DFT results

amorphous SiBCN with 8 at.% H (Si28B24N54C8H10 model), reaction B-C + HF → B-F + H-C of one molecule with one B-C bond, at one 1.61 Å bond picked as typical, with the attacked B bonded to 2 N and 1 C, and the leaving C to 1 B and 3 Si at angles of 102°, 110° and 132° to the bond, with the molecule beside it, before it reacts / r2SCAN+rVV10 (remark: the glass is a bond-switching model) / B–C distance for the scissile bond (attacked to departing atom): 1.61 Å / separation between the B under attack and the incoming molecule's F: 3.14 Å / F(molecule)–H(transferred) distance: 1.00 Å / distance between the leaving C and the transferred H: 3.28 Å